With SOGGA, we obtain for Sn substituting for Ge in cubic Cr2CoGe [F-43m] (substituted fraction x = 1/8) (remark: doubtful) a density of states within about 0.4 eV of the Fermi energy of 0.951 states/eV per atom, a spin polarization near EF of 69.00 %, a total magnetic moment per cell of 8.318 μ_B and a largest local magnetic moment (spin contribution) of 1.790 μ_B.

With GGA-PBEsol, we obtain for tetragonal Ba2Mg4Sn3Ge [P-4m2] a density of states within about 0.4 eV of the Fermi energy of 0.277 states/eV per atom.

With r²SCAN+rVV10, we obtain for monoclinic TiMoS2Se2 [Pm] a density of states within about 0.4 eV of the Fermi energy of 0.223 states/eV per atom.

Calculations on Si substituting for Ga (4-fold site) in orthorhombic YAu2Ga2 [Cmme] (substituted fraction x = 1/12) with r²SCAN yield a density of states within about 0.4 eV of the Fermi energy of 0.392 states/eV per atom.

With r²SCAN, we obtain for Ti4VAl2C3 [R-3m] a density of states within about 0.4 eV of the Fermi energy of 0.352 states/eV per atom.

Calculations on trigonal InSnBi [P3m1] with optB86b-vdW yield a density of states within about 0.4 eV of the Fermi energy of 0.542 states/eV per atom.

With HISS, we obtain for orthorhombic AuSb [Pnma] a density of states within about 0.4 eV of the Fermi energy of 0.298 states/eV per atom.

With r²SCAN, we obtain for monoclinic CrTiTaC3 [Cm] (remark: doubtful) a density of states within about 0.4 eV of the Fermi energy of 0.228 states/eV per atom and a largest local magnetic moment (spin contribution) of 2.072 μ_B.

With r²SCAN+D3(BJ)-ATM, we obtain for Ca8Pt16Al11GaSi4 [Imm2] a density of states within about 0.4 eV of the Fermi energy of 0.440 states/eV per atom.

With rVV10, we obtain for Pt substituting for Sn in alpha-SnO [P4/nmm] (substituted fraction x = 1/16) a density of states within about 0.4 eV of the Fermi energy of 0.024 states/eV per atom.

Calculations on a neutral Cu-on-Al antisite defect (site 1 of 3) in orthorhombic La2Ir3CuAl4 [C222] (30 atoms per supercell) with rev-vdW-DF2 yield a density of states within about 0.4 eV of the Fermi energy of 0.624 states/eV per atom.

With r²SCAN+rVV10, we obtain for η-carbide-type Ti4Cu2O a density of states within about 0.4 eV of the Fermi energy of 0.627 states/eV per atom, a spin polarization near EF of -20.98 % and a largest local magnetic moment (spin contribution) of 0.408 μ_B.

With r²SCAN, we obtain for Sc substituting for Ta in theta-TaN [P-6m2] (1 in 18) a density of states within about 0.4 eV of the Fermi energy of 0.259 states/eV per atom.

With HSE, we obtain for F substituting for P (5-fold site) in orthorhombic MoP2 [Cmc21] (substituted fraction x = 1/24) a density of states within about 0.4 eV of the Fermi energy of 0.220 states/eV per atom.

Calculations on tetragonal Ti2Ru3IrAl2 [P4/mmm] with DFT-LDA yield a density of states within about 0.4 eV of the Fermi energy of 0.357 states/eV per atom.

With GGA-PBEsol, we obtain for a neutral vacant Fe site (next to 11 Fe and 3 Sn) in trigonal Fe5Sn [P-3m1] (36 atoms per supercell) a density of states within about 0.4 eV of the Fermi energy of 0.834 states/eV per atom, a spin polarization near EF of -22.26 %, a total magnetic moment per cell of 65.37 μ_B and a largest local magnetic moment (spin contribution) of 2.710 μ_B.

With DFT-LDA, we obtain for Ru12Al2Ga [I4/m] a density of states within about 0.4 eV of the Fermi energy of 1.180 states/eV per atom.

With vdW-DF3-opt1, we obtain for a neutral H interstitial defect in hexagonal La2PtPdP2 [P-6m2] (24 atoms per supercell) a density of states within about 0.4 eV of the Fermi energy of 0.318 states/eV per atom.

Calculations on tetragonal Ta2Ni4AlGe5 [I4/mmm] with r²SCAN yield a density of states within about 0.4 eV of the Fermi energy of 0.452 states/eV per atom.

Calculations on a neutral Co-on-In antisite defect (12-fold site) in tetragonal HfCoIn5 [P4/mmm] (28 atoms per supercell) with HISS yield a density of states within about 0.4 eV of the Fermi energy of 0.307 states/eV per atom, a spin polarization near EF of 3.35 %, a total magnetic moment per cell of 9.318 μ_B and a largest local magnetic moment (spin contribution) of 2.019 μ_B.

With GGA-PBEsol, we obtain for tetragonal Sc2VPt9 [P4/mmm] a density of states within about 0.4 eV of the Fermi energy of 0.620 states/eV per atom and a spin polarization near EF of 22.46 %.

Calculations on rhombohedral Zr2TiVN4 [R3m] with GGA-PBEsol yield a density of states within about 0.4 eV of the Fermi energy of 0.497 states/eV per atom.

With r²SCAN, we obtain for Rb substituting for Ba in tetragonal BaTeSe2 [P4mm] (substituted fraction x = 1/8) a density of states within about 0.4 eV of the Fermi energy of 0.253 states/eV per atom.

Calculations on a neutral vacant Cu site (13-fold site) in tetragonal TaCu3 [P4/mmm] (32 atoms per supercell) with rMS-RPBEl yield a density of states within about 0.4 eV of the Fermi energy of 0.601 states/eV per atom.